First-principles data

Task: estimate the rev-vdW-DF2 result for cyclo[C(CH3)(SiH3)CHCHCHCH] adsorbed on Sc/Si-terminated ScSi(010) (axes c < a < b) (remark: the program warned about an electronic state).
Answer: ΔZPVE on adsorption -0.06 eV, net charge of the adsorbed species by Bader analysis -1.18 e, change in work function due to adsorption of one adsorbate per 1.16 nm² 0.36 eV and highest-frequency harmonic mode of the adsorbate 3108 1/cm

Task: estimate the rev-vdW-DF2 result for MoOI3 on Si-terminated Mo3Si(110).
Answer: ΔZPVE on adsorption 0.03 eV, net charge of the adsorbed species by Bader analysis -1.73 e, change in work function due to adsorption of one adsorbate per 1.35 nm² 0.22 eV and highest-frequency harmonic mode of the adsorbate 594 1/cm

Task: estimate the rev-vdW-DF2 result for MoO2F(ads) on Mo(321).
Answer: ΔZPVE on adsorption 0.03 eV, net charge of the adsorbed species by Bader analysis -1.73 e, change in work function due to adsorption of one adsorbate per 1.11 nm² 0.63 eV and highest-frequency harmonic mode of the adsorbate 571 1/cm

Q: What does rev-vdW-DF2 give for SiH2Cl2 on Si-terminated NbSi2(10-12) (remark: some starts fell apart, so it may be short-lived)?
A: The ΔZPVE on adsorption is -0.04 eV, the net charge of the adsorbed species by Bader analysis is -0.66 e, the change in work function due to adsorption of one adsorbate per 1.53 nm² is 0.16 eV and the highest-frequency harmonic mode of the adsorbate is 1441 1/cm.

Task: estimate the rev-vdW-DF2 result for AlH2F on Al-terminated Al3Ta(110).
Answer: ΔZPVE on adsorption 0.05 eV, net charge of the adsorbed species by Bader analysis -0.81 e, change in work function due to adsorption of one adsorbate per 1.4 nm² 0.31 eV and highest-frequency harmonic mode of the adsorbate 1836 1/cm

Task: estimate the rev-vdW-DF2 result for SiHCl3 on Si-terminated NiSi2(111).
Answer: ΔZPVE on adsorption 0.02 eV, net charge of the adsorbed species by Bader analysis -0.04 e, change in work function due to adsorption of one adsorbate per 1.15 nm² -0.34 eV and highest-frequency harmonic mode of the adsorbate 2234 1/cm

Q: What does rev-vdW-DF2 give for CH4 adsorbed on Si-terminated ZrSi2(021) (axes c < a < b)?
A: The ΔZPVE on adsorption is 0.02 eV, the net charge of the adsorbed species by Bader analysis is -0.02 e, the change in work function due to adsorption of one adsorbate per 0.92 nm² is -0.05 eV and the highest-frequency harmonic mode of the adsorbate is 3055 1/cm.

Task: estimate the rev-vdW-DF2 result for BH2Cl(ads) on Ni(111).
Answer: ΔZPVE on adsorption 0.02 eV, net charge of the adsorbed species by Bader analysis -0.32 e, change in work function due to adsorption of one adsorbate per 0.85 nm² -0.20 eV and highest-frequency harmonic mode of the adsorbate 1907 1/cm